Simulation summary

## HfSiO4 (I41/amd), neutral Si vacancy, 36-atom cell
DFT (LDA) results
computed widest gap near the Fermi level: 4.162 eV
computed gap between filled and empty levels: 0.000 eV
lab value: undoped HfSiO4 (amorphous): band gap = 6.0 eV

## In2Ga2AsP3 (Pm, No. 6)
DFT (PBE) results
volume: 24.2 Å³ per atom